DFT results

According to r2SCAN, TiPd2 (No. 139) has a V/N of 15.2 Å3/atom.

According to r2SCAN, Ti4GaC2Bi2 (No. 194) has an enthalpy of formation of -0.66 eV per atom.

At the an optimally tuned hybrid (PBE-based, with a spin-orbit correction) level, PbHf2GeO8 (No. 121) shows a calculated Eg,dir − Eg,fund (OT hybrid functional) of 0.12 eV.

According to r2SCAN, Zn47Cr15Zr2N64 (No. 8) has an enthalpy of formation of -0.31 eV per atom.

At the r2SCAN level, BaIrAs3 (No. 107) shows an enthalpy of formation of -0.67 eV per atom.

According to r2SCAN, a (102)-oriented surface of ReSiB (No. 107) has an E_surf of 2.61 J/m^2.

At the r2SCAN+D4 level, TiMo6S14Br12 (R-3m) shows a shear modulus of 9 GPa and a Young modulus of 23 GPa.

According to r2SCAN, La2CeYTi2O10 (No. 31) has a V/N of 14.8 Å3/atom.

At the HSE06 level, NaSr2Y2Ge2O8(AsO4) (No. 142) shows a V/N of 14.0 Å3/atom.

At the r2SCAN+rVV10 level, ordered Mg0.25Zn0.75Te (No. 215) shows a theoretical density of 5.16 g/cc, an E_compound − E_competing phases of 17 meV atom⁻¹ and a cohesive energy of the solid of 2.75 eV per atom.

At the r2SCAN level, a (111)-oriented surface of ZrGa2Al (No. 123) shows an E_surf of 0.76 J/m^2.

At the HSE06, as a correction to r2SCAN+rVV10 level, a (110)-oriented surface of CsMo2O4F5 (No. 15) shows a HSE06 depth of the valence band maximum below the vacuum level of 8.76 eV and a HSE06 electron affinity of the most stable surface of 3.88 eV.

According to PBEsol, LaPrHo2Sb2Se2 (I4/mmm) has a bulk modulus B of 72 GPa.

According to r2SCAN+rVV10, La12CoNi9Ir2Al12 (Pm) has a theoretical density of 6.87 g/cc, an E_compound − E_competing phases of 37 meV atom⁻¹, a cohesive energy of the solid of 4.98 eV per atom and a DOS at the Fermi level of 0.31 per eV per atom.

At the r2SCAN+rVV10 level, Cs5Cu2In2ReSe10 (No. 15) shows an enthalpy of formation of -0.89 eV per atom.

According to r2SCANh, In7Al8IrO24 (No. 164) has an enthalpy of formation of -2.49 eV per atom.

At the r2SCAN level, CuZnTe2 (No. 160) (slab: large) shows a ΔE_CO* (r2SCAN) of -0.68 eV.

According to r2SCAN, Ba6Ru3O14 (No. 143) has a bulk modulus B of 42 GPa.

According to r2SCAN+rVV10, Pd2PtAs6 (Pbca) (no spin) has an enthalpy of formation of -0.44 eV per atom.

According to r2SCAN, a (110)-oriented surface of YNi4Si (No. 65) (remark: on the YNi side of (110), with the saddle 0.44 eV below the gas) has a N2 dissociation barrier starting from the gas-phase molecule at the r2SCAN level of 0.00 eV.

According to ensemble Monte Carlo (on r2SCAN's valleys corrected by HSE06), CaB2C2 (No. 140) (bands: hse06, direction: fastest, kelvin: 300, field: 100, length: 50) (remark: with couplings borrowed from higher states) has an electron drift velocity under an applied field of 100 kV/cm of 1.20 10⁷ cm/s, an average carrier energy for electrons under a 100 kV/cm applied field of 0.098 eV, an average electron transit velocity for the first 50 nm traveled in a 100 kV/cm field of 1.11 10⁷ cm/s and a μe along the field (Monte Carlo) of 290 cm2/V·s.

At the r2SCAN+rVV10 level, Cs2PtSe2 (Immm) shows a theoretical density of 6.51 g/cc, an E_compound − E_competing phases of -71 meV atom⁻¹ and a cohesive energy of the solid of 3.69 eV per atom.

At the r2SCAN+U level, AuVO4 (C2/c) shows a theoretical density of 5.61 g/cc and an E_compound − E_competing phases of 30 meV atom⁻¹.

According to r2SCAN+rVV10, Sb2SeS2 (No. 11) has a V/N of 28.4 Å3/atom.